Relaxed structures from a DFT study of these cases:
- an O vacancy with added F near the interface of amorphous SiO2 on β-Ga2O3(-201)
- an O vacancy near the interface of amorphous SiO2 on β-Ga2O3(-201)

They can include metastable forms and reference structures, such as a clean host or a free molecule. Learned potentials proposed many of the starting structures, and made any amorphous part.

A periodic cell (FGa60O156Si33, charge +1), relaxed in r2SCAN:
250
Lattice="10.5862 0 0 0.3246 10.5813 0 0 0 27.0751" pbc="T T T"
Ga 3.963 6.857 0.313
Ga 7.926 0.652 0.45
Ga 10.202 2.944 0.619
Ga 1.688 4.814 0.668
O 9.719 1.165 0.844
O 5.713 7.199 0.848
O 3.436 5.192 0.93
O 7.97 9.432 0.877
O 2.04 0.355 1.062
O 1.376 3.067 1.076
O 8.867 6.605 1.125
O 10.669 8.96 1.195
Ga 6.291 8.863 1.254
O 2.931 8.051 1.353
O 5.071 10.164 1.432
O 6.888 1.698 1.49
O 4.082 2.431 1.485
O 6.242 4.516 1.485
O 9.02 3.91 1.58
O 0.742 6.048 1.635
Ga 0.072 0.099 2.24
Ga 8.968 8.463 2.233
Ga 5.262 1.23 2.347
Ga 4.494 4.146 2.263
Ga 6.539 6.167 2.316
Ga 3.455 9.655 2.319
Ga 2.406 2.119 2.355
Ga 7.407 3.293 2.359
Ga 1.401 7.587 2.422
Ga 9.645 5.494 2.568
O 7.123 8.013 2.937
O 9.45 10.072 3.23
O 0.748 1.537 3.268
O 1.645 9.359 3.287
O 3.439 0.771 3.405
O 2.934 3.67 3.413
O 5.038 5.727 3.389
O 10.008 7.324 3.418
O 5.721 2.93 3.475
O 7.9 5.316 3.459
O 6.302 0.119 3.63
O 4.471 8.584 3.619
O 8.498 2.3 3.674
O 10.696 4.392 3.716
O 2.27 6.547 3.753
Ga 7.981 0.618 4.164
Ga 10.206 2.692 4.195
Ga 1.815 4.833 4.242
Ga 3.984 6.926 4.244
Ga 6.128 9.058 4.236
Ga 1.525 9.446 5.197
Ga 3.393 0.956 5.267
Ga 5.575 3.096 5.293
Ga 7.76 5.235 5.308
Ga 9.93 7.339 5.291
O 1.029 7.791 5.84
O 3.204 9.857 5.818
O 5.075 1.411 5.862
O 7.27 3.56 5.874
O 9.458 5.659 5.881
O 0.04 0.055 5.997
O 7.87 0.722 6.046
O 6.573 6.428 6.031
O 8.72 8.524 5.997
O 2.25 2.157 6.068
O 10.09 2.822 6.068
O 4.421 4.275 6.089
O 1.671 4.931 6.1
O 3.835 7.051 6.093
O 6.001 9.168 6.067
Ga 9.387 10.048 7.031
Ga 6.091 0.369 7.117
Ga 0.696 1.569 7.072
Ga 8.295 2.467 7.074
Ga 2.884 3.681 7.123
Ga 10.502 4.558 7.107
Ga 5.045 5.807 7.103
Ga 2.077 6.686 7.085
Ga 7.198 7.934 7.1
Ga 4.226 8.817 7.101
O 9.499 1.225 8.082
O 3.273 5.432 8.122
O 0.536 6.096 8.119
O 5.445 7.563 8.089
O 2.686 8.218 8.109
O 7.615 9.688 8.082
O 4.852 10.36 8.107
O 6.768 1.885 8.165
O 1.108 3.323 8.156
O 8.952 3.956 8.161
O 1.698 0.503 8.323
O 6.097 4.734 8.325
O 8.254 6.83 8.301
O 10.414 8.966 8.255
O 3.921 2.622 8.379
Ga 9.948 7.29 8.841
Ga 7.781 5.157 8.907
Ga 1.515 9.405 8.863
Ga 3.38 0.952 8.961
Ga 5.601 3.075 8.974
Ga 9.382 1.336 9.925
Ga 5.301 7.674 9.95
Ga 0.984 3.426 10.036
Ga 3.144 5.529 9.98
Ga 7.475 9.821 9.957
O 7.02 8.098 10.417
O 9.199 10.244 10.424
O 4.839 5.978 10.474
O 0.449 1.766 10.59
O 2.673 3.866 10.61
O 9.867 7.317 10.7
O 4.213 8.929 10.681
O 1.361 9.432 10.712
O 6.028 0.381 10.825
O 3.192 1.114 10.794
O 5.632 3.241 10.838
O 7.691 5.195 10.783
O 2.036 6.769 10.765
O 10.386 4.577 10.91
O 8.362 2.278 11.262
Ga 8.022 7.035 11.609
Ga 10.27 9.168 11.641
Ga 0.513 6.169 11.722
Ga 2.718 8.342 11.736
Ga 5.764 4.932 11.797
Ga 1.522 0.713 11.905
Ga 4.748 10.444 11.928
Ga 6.489 1.859 11.995
Ga 3.591 2.824 12.029
Ga 8.817 4.126 11.977
O 8.694 8.64 12.469
O 6.425 6.462 12.624
O 10.45 0.146 12.697
O 3.001 10.003 12.676
O 4.807 1.584 12.78
Ga 9.186 1.4 12.93
O 1.989 2.293 12.93
O 4.241 4.434 12.863
O 9.049 5.944 12.931
O 0.776 7.885 12.895
O 1.471 5.125 12.994
O 3.699 7.278 12.975
O 7.059 3.64 13.159
O 5.763 9.368 13.175
O 9.755 3.094 13.335
O 7.55 0.724 13.359
Ga 3.121 5.702 13.636
Ga 7.542 9.494 13.57
Ga 5.434 7.627 13.687
Ga 0.905 3.522 13.758
Si 8.501 6.544 14.428
Si 0.662 7.832 14.539
O 7.464 7.813 14.528
Si 7.113 3.803 14.823
O 1.772 6.741 15.033
O 7.901 5.203 15.143
O 9.867 7.167 15.071
O 1.02 9.236 15.224
O 4.867 7.234 15.358
O 7.827 2.488 15.486
O 5.63 3.897 15.492
O 0.85 4.129 15.483
O 3.255 5.078 15.706
O 9.405 0.236 15.791
Si 1.623 5.421 16.013
O 1.275 1.109 16.283
Si 0.651 10.359 16.339
Si 8.271 1.238 16.422
O 3.423 2.678 16.426
Si 4.32 4.015 16.416
Si 4.936 8.02 16.727
O 4.023 9.384 16.837
O 6.998 0.371 16.932
O 6.463 8.492 17.074
Si 2.244 1.963 17.28
O 1.059 5.941 17.404
O 9.087 1.794 17.684
O 0.845 9.693 17.81
O 4.654 4.509 17.926
O 4.373 7.086 17.935
Si 6.843 9.777 17.966
O 1.441 3.001 18.236
O 8.395 4.263 18.197
O 3.034 1 18.284
Si 3.955 10.104 18.306
Si 8.68 2.816 18.836
Si 5.005 5.871 18.773
O 6.608 6.121 18.788
Si 0.346 6.273 18.832
O 9.317 6.535 18.791
O 5.506 10.185 18.812
O 8.01 9.397 19.022
Si 8.071 5.555 19.128
O 2.901 9.255 19.186
O 0.978 7.586 19.438
O 7.288 2.362 19.516
Si 1.267 9.172 19.459
Si 0.828 3.407 19.688
O 0.698 5.012 19.774
O 9.923 2.798 19.864
O 10.429 9.976 19.872
O 4.379 5.863 20.268
Si 8.895 9.71 20.328
O 8.038 5.117 20.686
O 1.713 2.877 20.916
Si 7.162 1.765 21.014
O 8.063 0.455 21.06
F 3.445 0.224 21.155
O 1.631 9.351 21.164
O 5.62 1.47 21.271
O 8.87 8.551 21.465
Si 4.406 5.49 21.857
Si 7.385 4.445 22.009
O 5.771 4.627 22.049
Si 4.367 1.04 22.136
O 7.699 2.86 22.058
O 3.028 4.721 22.24
Si 2.336 3.274 22.355
O 3.538 2.271 22.71
Si 1.549 9.561 22.765
O 4.434 6.725 22.906
O 0.993 0.542 23.131
Si 9.213 8.716 23.054
O 8.128 5.074 23.272
O 10.84 8.689 23.25
O 4.767 0.135 23.388
O 1.229 3.09 23.549
O 2.913 9.186 23.556
O 8.663 10.158 23.561
O 8.48 7.569 23.895
Si 0.706 1.701 24.221
Si 7.833 6.174 24.399
Si 4.229 9.762 24.355
Si 4.859 6.969 24.468
O 9.711 1.651 24.565
O 6.261 6.213 24.686
O 5.208 8.541 24.683
Si 8.719 0.391 24.898
O 3.77 6.602 25.596
O 1.421 1.43 25.677
O 7.517 0.941 25.787
O 8.499 5.723 25.776
O 9.766 9.834 25.846
O 3.86 10.521 25.751
O 10.562 7.307 26.244
O 1.654 9.37 26.182
Si 2.11 0.183 26.483
Si 10.783 8.857 26.6
O 10.628 4.693 26.706
Si 9.658 6.073 26.812

A periodic cell (FGa60O156Si33, charge +1), relaxed in r2SCAN:
250
Lattice="10.5862 0 0 0.3246 10.5813 0 0 0 27.0751" pbc="T T T"
Ga 4.058 6.841 0.34
Ga 7.986 0.613 0.415
Ga 10.252 2.896 0.635
Ga 1.744 4.77 0.71
O 9.777 1.115 0.879
O 3.497 5.165 0.908
O 5.798 7.176 0.906
O 8.032 9.407 0.908
O 1.413 3.033 1.141
O 8.942 6.55 1.094
O 2.099 0.317 1.239
Ga 6.358 8.844 1.314
O 10.732 8.904 1.276
O 3.011 8.01 1.411
O 6.93 1.655 1.458
O 4.116 2.389 1.52
O 6.284 4.481 1.497
O 5.129 10.124 1.539
O 9.063 3.866 1.586
O 0.814 5.995 1.695
Ga 0.132 0.074 2.303
Ga 7.45 3.246 2.345
Ga 4.535 4.115 2.261
Ga 6.586 6.129 2.344
Ga 9.021 8.453 2.279
Ga 5.318 1.204 2.386
Ga 2.449 2.087 2.425
Ga 3.516 9.612 2.432
Ga 1.457 7.556 2.455
Ga 9.688 5.463 2.562
O 7.188 7.995 2.982
O 0.788 1.513 3.339
O 1.696 9.321 3.348
O 9.51 10.046 3.286
O 2.976 3.665 3.431
O 5.08 5.686 3.408
O 10.039 7.289 3.436
O 3.496 0.758 3.477
O 5.773 2.888 3.483
O 7.944 5.298 3.465
O 6.36 0.1 3.667
O 8.53 2.276 3.681
O 10.719 4.375 3.744
O 4.531 8.543 3.69
O 2.314 6.53 3.8
Ga 8.033 0.599 4.197
Ga 10.23 2.68 4.222
Ga 1.84 4.816 4.259
Ga 4.035 6.88 4.281
Ga 6.192 9.037 4.275
Ga 1.539 9.432 5.243
Ga 3.413 0.948 5.325
Ga 5.592 3.09 5.298
Ga 7.773 5.231 5.313
Ga 9.938 7.33 5.304
O 5.095 1.415 5.897
O 7.283 3.558 5.884
O 9.464 5.656 5.903
O 1.034 7.778 5.87
O 3.217 9.848 5.861
O 0.05 0.05 6.022
O 6.579 6.427 6.028
O 8.726 8.522 6.002
O 7.889 0.723 6.07
O 2.256 2.154 6.091
O 10.093 2.819 6.089
O 4.432 4.267 6.093
O 1.679 4.922 6.116
O 3.848 7.037 6.121
O 6.016 9.169 6.097
Ga 6.105 0.366 7.137
Ga 0.698 1.57 7.096
Ga 8.305 2.466 7.091
Ga 2.891 3.678 7.135
Ga 10.508 4.553 7.12
Ga 5.054 5.801 7.116
Ga 2.085 6.674 7.1
Ga 7.204 7.93 7.113
Ga 4.239 8.806 7.125
Ga 9.393 10.048 7.051
O 9.505 1.227 8.099
O 3.28 5.42 8.132
O 0.541 6.087 8.14
O 5.451 7.556 8.106
O 2.692 8.208 8.126
O 7.622 9.684 8.092
O 4.863 10.356 8.131
O 6.782 1.881 8.19
O 1.108 3.324 8.166
O 8.956 3.954 8.185
O 1.706 0.5 8.331
O 6.101 4.729 8.328
O 8.25 6.827 8.303
O 10.417 8.962 8.26
O 3.924 2.618 8.389
Ga 9.944 7.287 8.837
Ga 7.78 5.157 8.918
Ga 1.518 9.403 8.863
Ga 3.384 0.949 8.973
Ga 5.603 3.073 8.978
Ga 9.351 1.361 9.939
Ga 0.957 3.446 10.038
Ga 3.137 5.532 9.985
Ga 5.278 7.684 9.965
Ga 7.442 9.837 9.957
O 6.994 8.116 10.421
O 9.163 10.264 10.414
O 4.827 5.986 10.482
O 0.425 1.788 10.582
O 2.646 3.877 10.615
O 9.829 7.33 10.69
O 4.182 8.944 10.679
O 1.336 9.45 10.704
O 5.985 0.394 10.815
O 3.163 1.128 10.8
O 5.613 3.254 10.835
O 7.665 5.217 10.79
O 2.025 6.78 10.75
O 10.359 4.593 10.921
O 8.327 2.306 11.268
Ga 7.991 7.058 11.613
Ga 10.23 9.189 11.612
Ga 0.494 6.191 11.696
Ga 2.687 8.358 11.73
Ga 5.756 4.943 11.811
Ga 1.48 0.736 11.894
Ga 4.71 10.461 11.932
Ga 6.451 1.872 11.975
Ga 3.555 2.839 12.029
Ga 8.781 4.151 11.988
O 8.663 8.668 12.475
O 6.387 6.497 12.634
O 10.398 0.182 12.654
O 2.957 10.024 12.671
O 4.772 1.605 12.778
O 4.212 4.449 12.845
O 0.726 7.889 12.817
O 1.946 2.317 12.93
O 8.999 5.971 12.941
Ga 9.139 1.42 12.963
O 1.444 5.163 12.991
O 3.67 7.312 12.987
O 6.997 3.712 13.147
O 5.714 9.393 13.179
O 7.484 0.763 13.336
O 9.705 3.119 13.349
Ga 3.105 5.72 13.606
Ga 7.494 9.53 13.557
Ga 0.862 3.556 13.741
Ga 5.403 7.654 13.724
Si 8.439 6.596 14.423
Si 0.586 7.906 14.455
O 7.402 7.867 14.537
Si 7.008 3.888 14.809
O 1.701 6.869 15.01
O 9.806 7.248 15.038
O 0.903 9.395 14.952
O 7.822 5.268 15.15
O 0.76 4.216 15.444
O 4.843 7.237 15.397
O 7.664 2.558 15.476
O 5.516 3.993 15.455
O 9.253 0.4 15.565
O 3.169 5.174 15.629
Si 1.537 5.521 15.934
Si 0.487 10.477 16.075
O 1.126 1.203 16.211
Si 8.091 1.266 16.345
O 3.251 2.793 16.338
Si 4.201 4.093 16.368
O 6.847 0.342 16.822
Si 4.855 8.02 16.77
O 3.903 9.359 16.82
Si 2.11 2.047 17.215
O 6.372 8.481 17.17
O 0.999 6.011 17.339
O 0.513 9.646 17.449
O 8.873 1.724 17.668
O 4.511 4.546 17.893
O 4.251 7.112 17.988
Si 6.744 9.824 17.981
O 2.979 1.078 18.138
O 8.139 4.196 18.106
O 1.313 3.028 18.236
Si 3.804 10.148 18.245
O 9.154 6.514 18.565
Si 10.769 6.333 18.701
Si 8.45 2.774 18.801
Si 4.875 5.87 18.799
O 6.476 6.103 18.837
O 5.359 10.229 18.776
Si 1.007 9.252 18.945
Si 7.956 5.522 19.03
O 7.994 9.576 18.99
O 2.6 9.481 19.124
O 0.771 7.698 19.278
O 7.089 2.313 19.553
Si 0.616 3.492 19.637
O 0.504 5.1 19.673
O 9.734 2.838 19.768
O 10.547 10.079 19.879
O 4.264 5.803 20.299
Si 8.979 9.82 20.264
O 8.126 5.077 20.575
O 1.374 3.099 20.979
O 8.13 0.522 21.062
Si 7.051 1.702 21.069
O 8.965 8.61 21.348
O 5.581 1.216 21.456
F 5.192 9.556 21.501
O 3.33 1.771 21.761
O 2.96 10.127 21.76
Si 7.517 4.45 21.941
Si 4.483 5.421 21.875
Si 4.224 0.379 22.011
O 7.634 2.845 22.046
O 5.939 4.76 21.993
Si 2.415 3.036 22.187
O 3.339 4.344 22.285
O 0.657 8.645 22.7
Si 9.593 8.725 22.845
O 4.403 6.637 22.945
Si 1.96 9.585 22.946
O 8.376 5.064 23.145
O 1.026 0.361 23.524
O 9.166 10.159 23.504
O 4.369 0.376 23.641
O 1.614 2.859 23.607
O 8.963 7.544 23.742
O 2.981 8.968 24.036
Si 8.132 6.234 24.223
O 6.547 6.364 24.399
Si 5.079 7.021 24.399
Si 0.952 1.651 24.455
O 5.458 8.606 24.572
Si 4.327 9.736 24.605
O 9.957 1.683 24.847
Si 8.971 0.342 24.921
O 4.103 6.638 25.618
O 7.67 0.834 25.713
O 8.658 5.777 25.664
O 1.736 1.424 25.867
O 9.881 9.742 25.9
O 4.064 10.318 26.103
O 10.745 7.252 26.311
O 1.75 9.375 26.341
Si 2.276 0.122 26.684
O 10.697 4.645 26.726
Si 0.308 8.803 26.691
Si 9.752 6.045 26.791

A periodic cell (FGa60O156Si33, charge +1), relaxed in r2SCAN:
250
Lattice="10.5862 0 0 0.3246 10.5813 0 0 0 27.0751" pbc="T T T"
Ga 4.126 6.829 0.305
Ga 8.019 0.595 0.375
Ga 10.296 2.895 0.637
Ga 1.794 4.766 0.702
O 9.806 1.114 0.847
O 3.546 5.164 0.881
O 5.849 7.169 0.912
O 8.079 9.399 0.905
O 9.014 6.55 1.045
O 2.113 0.356 1.222
O 1.45 3.039 1.156
Ga 6.404 8.839 1.314
O 10.808 8.897 1.266
O 6.963 1.649 1.412
O 3.06 8.003 1.376
O 4.147 2.389 1.509
O 6.318 4.48 1.489
O 5.164 10.115 1.516
O 9.096 3.866 1.569
O 0.864 5.983 1.696
Ga 0.176 0.08 2.282
Ga 7.482 3.234 2.317
Ga 4.572 4.111 2.252
Ga 9.068 8.456 2.266
Ga 5.354 1.199 2.358
Ga 2.484 2.087 2.429
Ga 6.613 6.124 2.351
Ga 1.507 7.553 2.433
Ga 3.552 9.609 2.406
Ga 9.723 5.465 2.537
O 7.229 7.996 2.98
O 0.814 1.514 3.336
O 1.741 9.319 3.331
O 9.555 10.048 3.269
O 3.011 3.668 3.428
O 5.111 5.678 3.412
O 10.066 7.286 3.418
O 3.526 0.75 3.464
O 5.804 2.877 3.465
O 7.98 5.308 3.452
O 6.396 0.097 3.643
O 8.557 2.272 3.659
O 0.157 4.377 3.735
O 4.565 8.54 3.673
O 2.347 6.533 3.792
Ga 8.067 0.595 4.182
Ga 10.252 2.683 4.212
Ga 1.865 4.819 4.247
Ga 4.067 6.881 4.276
Ga 6.223 9.039 4.265
Ga 1.556 9.428 5.226
Ga 3.427 0.942 5.312
Ga 5.605 3.087 5.279
Ga 7.787 5.23 5.299
Ga 9.951 7.327 5.288
O 5.11 1.412 5.882
O 7.296 3.556 5.868
O 9.476 5.655 5.896
O 1.045 7.775 5.857
O 3.231 9.843 5.85
O 0.063 0.042 6.012
O 6.591 6.423 6.021
O 8.736 8.517 5.991
O 7.903 0.719 6.055
O 2.267 2.147 6.083
O 10.103 2.816 6.08
O 4.445 4.261 6.085
O 1.69 4.92 6.107
O 3.86 7.035 6.116
O 6.029 9.168 6.087
Ga 9.402 10.042 7.041
Ga 6.112 0.362 7.126
Ga 0.706 1.563 7.087
Ga 8.312 2.463 7.079
Ga 2.899 3.674 7.125
Ga 10.515 4.551 7.112
Ga 5.062 5.796 7.109
Ga 2.091 6.671 7.092
Ga 7.213 7.927 7.105
Ga 4.246 8.803 7.119
O 9.506 1.22 8.089
O 3.282 5.416 8.125
O 0.545 6.085 8.136
O 5.456 7.553 8.099
O 2.695 8.206 8.121
O 7.627 9.682 8.083
O 4.869 10.354 8.122
O 6.787 1.88 8.18
O 1.109 3.318 8.159
O 8.96 3.952 8.177
O 1.707 0.493 8.327
O 6.105 4.726 8.323
O 8.255 6.824 8.301
O 10.418 8.957 8.259
O 3.925 2.614 8.383
Ga 9.947 7.282 8.841
Ga 7.783 5.154 8.913
Ga 1.519 9.397 8.863
Ga 3.386 0.944 8.966
Ga 5.604 3.07 8.971
Ga 9.331 1.355 9.928
Ga 7.426 9.834 9.947
Ga 0.939 3.441 10.03
Ga 3.119 5.529 9.978
Ga 5.264 7.677 9.958
O 6.979 8.114 10.415
O 9.145 10.261 10.418
O 4.81 5.979 10.477
O 0.402 1.783 10.578
O 2.626 3.876 10.612
O 2.003 6.777 10.746
O 9.815 7.328 10.697
O 4.164 8.933 10.675
O 1.315 9.44 10.707
O 5.962 0.39 10.802
O 3.144 1.121 10.791
O 5.593 3.254 10.829
O 7.65 5.218 10.785
O 10.345 4.591 10.922
O 8.3 2.304 11.254
Ga 7.967 7.056 11.612
Ga 10.208 9.18 11.621
Ga 0.481 6.187 11.703
Ga 2.67 8.351 11.728
Ga 5.727 4.938 11.818
Ga 1.457 0.725 11.886
Ga 4.681 10.458 11.92
Ga 6.423 1.869 11.964
Ga 3.53 2.837 12.024
Ga 8.757 4.15 11.979
O 8.634 8.665 12.483
O 6.35 6.502 12.627
O 10.376 0.174 12.661
O 2.932 10.016 12.668
O 4.746 1.601 12.768
O 0.693 7.877 12.846
Ga 9.109 1.413 12.943
O 1.922 2.307 12.917
O 4.181 4.446 12.853
O 8.955 5.966 12.949
O 1.419 5.16 13.006
O 3.629 7.298 12.987
O 6.95 3.717 13.149
O 5.677 9.393 13.174
O 7.452 0.765 13.323
O 9.674 3.112 13.328
Ga 3.079 5.711 13.639
Ga 7.456 9.533 13.553
Ga 0.832 3.54 13.72
Ga 5.363 7.656 13.728
Si 8.381 6.594 14.422
Si 0.534 7.883 14.483
O 7.339 7.865 14.529
Si 6.956 3.891 14.813
O 0.857 9.366 15.009
O 1.626 6.834 15.066
O 9.739 7.248 15.052
O 7.753 5.28 15.157
O 0.714 4.157 15.432
O 4.721 7.234 15.377
O 7.665 2.588 15.469
O 5.469 3.973 15.486
O 9.176 0.367 15.555
O 3.108 5.136 15.656
Si 1.466 5.46 15.954
Si 0.405 10.471 16.098
O 1.058 1.183 16.24
Si 8.037 1.279 16.335
O 3.208 2.753 16.363
Si 4.148 4.062 16.398
O 6.71 0.44 16.749
Si 4.732 8.015 16.755
O 3.71 9.3 16.879
O 6.249 8.545 17.042
Si 2.057 2.019 17.239
O 0.879 5.872 17.368
O 0.403 9.656 17.493
O 8.885 1.683 17.64
O 4.431 4.521 17.929
Si 6.629 9.873 17.874
O 4.218 7.09 18
O 2.905 1.046 18.173
O 8.198 4.104 18.203
O 1.284 3.006 18.271
Si 3.679 10.104 18.303
O 6.464 6.033 18.713
O 9.106 6.444 18.736
Si 4.862 5.853 18.801
Si 10.72 6.224 18.761
O 7.974 9.696 18.751
O 5.26 10.169 18.754
Si 8.502 2.657 18.853
Si 0.874 9.172 18.968
Si 7.891 5.423 19.096
O 0.789 7.599 19.239
O 2.444 9.508 19.216
O 7.137 2.138 19.546
Si 0.644 3.413 19.716
O 9.777 2.703 19.847
O 0.473 5.02 19.766
O 10.251 9.865 19.859
O 4.354 5.849 20.338
Si 8.496 9.481 20.304
O 7.859 4.945 20.638
F 7.223 8.506 20.681
Si 6.919 1.513 21.034
O 1.51 3.032 21.009
O 7.883 0.244 21.165
O 5.38 1.046 21.175
O 9.444 8.473 21.29
O 3.333 10.325 21.761
Si 7.302 4.303 22.023
Si 4.42 5.571 21.955
O 7.374 2.682 22.062
Si 4.162 0.847 22.201
O 5.737 4.663 22.211
O 3.033 4.808 22.349
O 3.511 2.287 22.432
Si 2.326 3.355 22.37
O 1.009 8.754 22.657
Si 9.964 8.654 22.831
O 4.556 6.864 22.937
Si 2.246 9.8 22.888
O 8.286 4.899 23.158
O 1.218 0.578 23.377
O 9.349 10.001 23.491
O 4.755 0.414 23.645
O 9.337 7.344 23.558
O 1.363 3.144 23.691
Si 8.29 6.199 24.117
O 3.173 9.208 24.059
O 6.759 6.615 24.273
Si 0.91 1.759 24.409
Si 5.244 7.151 24.412
Si 4.515 9.903 24.677
O 9.921 1.609 24.768
O 5.567 8.712 24.807
Si 9.018 0.235 24.893
O 8.783 5.804 25.588
O 4.293 6.599 25.587
O 7.684 0.687 25.657
O 1.671 1.5 25.84
O 9.954 9.687 25.909
O 3.799 -0.001 26.102
O 0.3 7.237 26.309
O 1.845 9.425 26.32
Si 2.294 0.227 26.655
O 0.17 4.634 26.713
Si 0.427 8.794 26.69
Si 9.843 6.051 26.758
